At the r²SCAN level, Zr2Cu2In (space group P4/mbm) shows an interband ε2 (0.5 eV) of 31, an interband ε2 (0.75 eV) of 32, an interband ε2 (1 eV) of 42, an interband ε2 (1.25 eV) of 31, an interband ε2 (1.5 eV) of 22 and an interband ε2 (2 eV) of 25.